rhombohedral Ac2 I2 Si1 in R3̄m, temp. 600 K by r2SCAN+rVV10 => frequency below which phonons contribute 50% of κL 33 cm⁻¹, frequency below which phonons contribute 90% of κL 86 cm⁻¹